First-principles data

At the LAK on r2SCAN geometries level, an O atom (bonded to 1 In, 1 Ga and 1 Zn at 1.83 to 2.10 Å) in amorphous InGaZnO4 (cooled at 270 K/ps) (defect-free, quenched sample 1) (remark: such values missed their lab check; a learned potential made the glass; the sign means little, as η is near 1) shows an oxygen-17 quadrupolar coupling C_Q of -2.23 MHz.